Calculated properties

Rh(111) surface reaction step Al(CH₃)₃Cl(s) + Rh(PF₃)₂(s) → Rh(CH₃)(PF₃)₂(s) + Al(CH₃)₂Cl(s), with (s) denoting an adsorbed surface species | harmonic transition-state theory on RPBE//rev-vdW-DF2 (remark: a pose with a barely broken bond is lower; a lower path, on which other bonds change too, may exist; only an estimate, as no saddle converged) | log10 of the forward rate constant in s⁻¹ (200 °C, per site at unit coverages) 0.5 | log10 of the forward rate constant in s⁻¹ (300 °C, per site at unit coverages) 2.4 | log10 of the forward rate constant in s⁻¹ (400 °C, per site at unit coverages) 3.7
the reaction CH3NH2* → CH3* + NH2* on N/Ti-terminated TiN(100) | harmonic transition-state theory on r²SCAN+rVV10//rev-vdW-DF2 (remark: the same calculation in rev-vdW-DF2 missed its lab check on barriers) | log10 of the forward rate constant in s⁻¹ (200 °C) -5.9 | log10 of the forward rate constant in s⁻¹ (300 °C) -2.5 | log10 of the forward rate constant in s⁻¹ (400 °C) -0.1 | log10 of the backward rate constant in s⁻¹ (300 °C, per site at unit coverages) -5.6 | log10 of the reaction probability per collision from the gas (300 °C) -10.0
the reaction BN* → B* + N* on Al/Co-terminated CoAl(110) | harmonic transition-state theory on RPBE//rev-vdW-DF2 | log10 of the forward rate constant in s⁻¹ (200 °C) -3.3 | log10 of the forward rate constant in s⁻¹ (300 °C) -0.5 | log10 of the forward rate constant in s⁻¹ (400 °C) 1.6 | log10 of the backward rate constant in s⁻¹ (300 °C, per site at unit coverages) 2.3
reaction Rh(acac)3* + H* → Rh(acac)2* + Hacac* on Al/Rh-terminated RhAl(110), Hacac: acetylacetone (enol), acac: acetylacetonate | harmonic transition-state theory on r²SCAN+rVV10//rev-vdW-DF2 (remark: the same calculation in rev-vdW-DF2 missed its lab check on barriers; a lower path, on which other bonds change too, may exist; only an estimate, as no saddle converged) | log10 of the forward rate constant in s⁻¹ (200 °C, per site at unit coverages) 3.6 | log10 of the forward rate constant in s⁻¹ (300 °C, per site at unit coverages) 5.3 | log10 of the forward rate constant in s⁻¹ (400 °C, per site at unit coverages) 6.6 | log10 of the backward rate constant in s⁻¹ (300 °C, per site at unit coverages) -9.5
the reaction CH3O* → CH3* + O* on Mo(321) | harmonic transition-state theory on optB88-vdW//rev-vdW-DF2 (remark: the same calculation in rev-vdW-DF2 missed its lab check on barriers) | log10 of the forward rate constant in s⁻¹ (200 °C) 0.2 | log10 of the forward rate constant in s⁻¹ (300 °C) 2.4 | log10 of the forward rate constant in s⁻¹ (400 °C) 4.1 | log10 of the backward rate constant in s⁻¹ (300 °C, per site at unit coverages) -9.7
dissociation of adsorbed SiHF into adsorbed SiH and F on Mo/Si-terminated tetragonal MoSi₂(110) | harmonic transition-state theory on RPBE//rev-vdW-DF2 | log10 of the forward rate constant in s⁻¹ (200 °C) 3.6 | log10 of the forward rate constant in s⁻¹ (300 °C) 5.3 | log10 of the forward rate constant in s⁻¹ (400 °C) 6.4 | log10 of the backward rate constant in s⁻¹ (300 °C, per site at unit coverages) 7.4
decomposition of HCOOH* to COOH* + H* on the (0001) surface of ruthenium precovered with ethylbenzene at 1.3 molecules per square nanometer, 1.59 nm² cell, PhEt: ethylbenzene | harmonic transition-state theory on rev-vdW-DF2 (remark: this method missed its lab check on clean surfaces' barriers) | log10 of the forward rate constant in s⁻¹ (200 °C) 10.8 | log10 of the forward rate constant in s⁻¹ (300 °C) 11.1 | log10 of the forward rate constant in s⁻¹ (400 °C) 11.3 | log10 of the backward rate constant in s⁻¹ (300 °C, per site at unit coverages) 1.4
elementary step SiH₂F* → SiHF* + H* over the silicon-terminated (021) facet of C49-phase TiSi₂ (axis convention a < c < b) | harmonic transition-state theory on rev-vdW-DF2 (remark: this method missed its lab check on barriers; the surface itself rearranges) | log10 of the forward rate constant in s⁻¹ (200 °C) 8.8 | log10 of the forward rate constant in s⁻¹ (300 °C) 9.4 | log10 of the forward rate constant in s⁻¹ (400 °C) 9.9 | log10 of the backward rate constant in s⁻¹ (300 °C, per site at unit coverages) 8.0
reaction Ir(EtCp)* → Ir(cyclo[C(CHCH3)CHCHCHCH])* + H* on Ir(211) | harmonic transition-state theory on optB88-vdW//rev-vdW-DF2 (remark: the same calculation in rev-vdW-DF2 missed its lab check on barriers) | log10 of the forward rate constant in s⁻¹ (200 °C) 7.0 | log10 of the forward rate constant in s⁻¹ (300 °C) 8.1 | log10 of the forward rate constant in s⁻¹ (400 °C) 8.8 | log10 of the backward rate constant in s⁻¹ (300 °C, per site at unit coverages) 0.7
reaction Cu(cod)* → Cu(cyclo[CH2CH2CHCHCH2CHCHCH])* + H* on Al-terminated θ-CuAl2(001), cod: 1,5-cyclooctadiene | harmonic transition-state theory on optB88-vdW//rev-vdW-DF2 (remark: the same calculation in rev-vdW-DF2 missed its lab check on barriers; the barrier may be too low, as DFT didn't follow the whole path) | log10 of the forward rate constant in s⁻¹ (200 °C) 1.7 | log10 of the forward rate constant in s⁻¹ (300 °C) 3.9 | log10 of the forward rate constant in s⁻¹ (400 °C) 5.4 | log10 of the backward rate constant in s⁻¹ (300 °C, per site at unit coverages) 3.3
elementary step SiHCl₂* → SiCl₂* + H* on the Si-terminated (210) surface of TiSi (cell with b < c < a) | harmonic transition-state theory on optB88-vdW//rev-vdW-DF2 (remark: the same calculation in rev-vdW-DF2 missed its lab check on barriers) | log10 of the forward rate constant in s⁻¹ (200 °C) 7.7 | log10 of the forward rate constant in s⁻¹ (300 °C) 8.7 | log10 of the forward rate constant in s⁻¹ (400 °C) 9.4 | log10 of the backward rate constant in s⁻¹ (300 °C, per site at unit coverages) 10.0
the reaction TiI3* → TiI2* + I* on Al-terminated γ-TiAl(110) | harmonic transition-state theory on optB88-vdW//rev-vdW-DF2 (remark: the same calculation in rev-vdW-DF2 missed its lab check on barriers) | log10 of the forward rate constant in s⁻¹ (200 °C) 9.4 | log10 of the forward rate constant in s⁻¹ (300 °C) 9.9 | log10 of the forward rate constant in s⁻¹ (400 °C) 10.2 | log10 of the backward rate constant in s⁻¹ (300 °C, per site at unit coverages) 11.5
reaction Ni(acac)2* → Ni(acac)* + acac* on Al/Ni-terminated NiAl(110) precovered with 1.8 acac per nm², 1.64 nm² cell, acac: acetylacetonate | harmonic transition-state theory on optB88-vdW//rev-vdW-DF2 (remark: the same calculation in rev-vdW-DF2 missed its lab check on clean surfaces' barriers; DFT didn't follow the whole path; may be too fast, as any rise to the separated fragments isn't counted) | log10 of the forward rate constant in s⁻¹ (200 °C) 7.7 | log10 of the forward rate constant in s⁻¹ (300 °C) 8.6 | log10 of the forward rate constant in s⁻¹ (400 °C) 9.2 | log10 of the reaction probability per collision from the gas (300 °C, if the layer doesn't block it) 0.0
the reaction CCC* → C2* + C* on Si-terminated NiSi2(111) | harmonic transition-state theory on RPBE//rev-vdW-DF2 (remark: the surface itself rearranges) | log10 of the forward rate constant in s⁻¹ (200 °C) -7.1 | log10 of the forward rate constant in s⁻¹ (300 °C) -3.6 | log10 of the forward rate constant in s⁻¹ (400 °C) -1.2 | log10 of the backward rate constant in s⁻¹ (300 °C, per site at unit coverages) 4.1
loss of one H atom from adsorbed AlHCl₂ to the Al/Ir-terminated IrAl(110) surface, leaving AlCl₂* and H* | harmonic transition-state theory on r²SCAN+rVV10//rev-vdW-DF2 (remark: the same calculation in rev-vdW-DF2 missed its lab check on barriers; a bond is so stretched that an adsorbate may be little more than its pieces) | log10 of the forward rate constant in s⁻¹ (200 °C) 11.5 | log10 of the forward rate constant in s⁻¹ (300 °C) 11.8 | log10 of the forward rate constant in s⁻¹ (400 °C) 12.0
Al(CH₃)₃ + TiBr₄ → Al(CH₃)₃Br + TiBr₃ reaction with all species adsorbed on Al-terminated Al₃Ti(110) | harmonic transition-state theory on optB88-vdW//rev-vdW-DF2 (remark: the same calculation in rev-vdW-DF2 missed its lab check on barriers; the program warned about an electronic state) | log10 of the forward rate constant in s⁻¹ (200 °C, per site at unit coverages) 2.3 | log10 of the forward rate constant in s⁻¹ (300 °C, per site at unit coverages) 4.2 | log10 of the forward rate constant in s⁻¹ (400 °C, per site at unit coverages) 5.5 | log10 of the backward rate constant in s⁻¹ (300 °C, per site at unit coverages) 5.3
loss of one H atom from adsorbed CH₃O to the Al/Sc-terminated Al₃Sc(111) surface, leaving HCHO* and H* | harmonic transition-state theory on r²SCAN+rVV10//rev-vdW-DF2 (remark: the same calculation in rev-vdW-DF2 missed its lab check on barriers) | log10 of the forward rate constant in s⁻¹ (200 °C) -0.3 | log10 of the forward rate constant in s⁻¹ (300 °C) 1.9 | log10 of the forward rate constant in s⁻¹ (400 °C) 3.5 | log10 of the backward rate constant in s⁻¹ (300 °C, per site at unit coverages) 3.5
dissociation of adsorbed SiH₂OH into adsorbed SiHOH and adsorbed H on the Ru/Si-terminated (110) surface of CsCl-type RuSi | harmonic transition-state theory on rev-vdW-DF2 (remark: this method missed its lab check on barriers) | log10 of the forward rate constant in s⁻¹ (200 °C) 8.8 | log10 of the forward rate constant in s⁻¹ (300 °C) 9.7 | log10 of the forward rate constant in s⁻¹ (400 °C) 10.3 | log10 of the backward rate constant in s⁻¹ (300 °C, per site at unit coverages) 10.6
reaction Hf(N(CH3)2)2(NH3)* → Hf(N(CH3)2)2(NH2)* + H* on Hf/N-terminated HfN(100) | harmonic transition-state theory on RPBE//rev-vdW-DF2 (remark: the program warned about an electronic state; the barrier may be too low, as DFT didn't follow the whole path) | log10 of the forward rate constant in s⁻¹ (200 °C) 7.4 | log10 of the forward rate constant in s⁻¹ (300 °C) 8.2 | log10 of the forward rate constant in s⁻¹ (400 °C) 8.7 | log10 of the backward rate constant in s⁻¹ (300 °C, per site at unit coverages) 2.1